Simulation summary

With HSE06-D3(BJ)//r²SCAN+rVV10, we obtain for the reaction aniline → NHPh* + H* (by N-H scission, opening one of the surface's Si-O bonds) on NH2-covered SiO2(101) in the α-cristobalite phase with an areal density of 4.9 NH2/nm² (1.63 nm² supercell) (remark: r2SCAN+rVV10 missed its lab check on barriers; the slab has a lower form; the surface is metastable, as it has a lower form) an energy barrier with respect to the adsorbed state of 2.23 eV and a transition-state energy referenced to the reactants at infinite separation of 1.45 eV.